Simulation summary

The (100) surface of Rb2NiBr5 (I4mm) (14.9 Å film) was studied in r2SCAN+rVV10, where its total magnetic moment per atom equals 0.12 Bohr magnetons per atom.